Computed values

With DFT (r2SCAN), we obtain for RbK₂ReO₄ (space group I4̄) a volume of 19 Å³ per atom. With r2SCAN+rVV10, we obtain for MoCrAsP3 (space group Cm) a volume of 14 Å³ per atom. Calculations on Rh<sub>3</sub>CoGa<sub>4</sub> (space group P4/mmm, #123) with DFT (PBEsol) yield a volume of 13 Å³ per atom. With DFT (PBEsol), we obtain for ordered Hf<sub>0.5</sub>Zr<sub>0.5</sub>Ag (space group Cmm2, #35) a volume of 19 Å³ per atom.